Calculated properties

non-crystalline SrTiO3, reaction Sr-O + HCl → Sr-Cl + H-O of one molecule with one Sr-O bond, at one 2.44 Å bond picked for a low product, with the attacked Sr bonded to 7 O, and the leaving O to 1 Ti and 3 Sr at angles of 100°, 105° and 111° to the bond, in the product by r2SCAN+rVV10 (remark: a learned potential made the glass; other bonds change too; the molecule splits at another bond first; the attacked bond doesn't fully break) -> Bader charge on Sr at the site of attack 1.62 e, QTAIM charge of the leaving O atom -1.34 e, q_Bader(Cl of the molecule) -0.81 e, net atomic charge of the transferred H from Bader analysis 0.61 e